With PBE+D3(BJ), we obtain for HfV$_{4}$S$_{5}$Se$_{5}$ (space group P3m1, No. 156) (under 1 GPa) a volume of 18 Å³ per atom.